When W(NtBu)2(NMe2)2 adsorbed on bare Si0.5Ge0.5(100), with buckled dimers (p(2×2)) (coverage 0.41 per nm², intact) is calculated with r²SCAN+rVV10 (remark: partly dissociated, with a bond stretched by over 18%; one random arrangement of the alloy), the vacuum level shift on adsorption is -1.09 eV.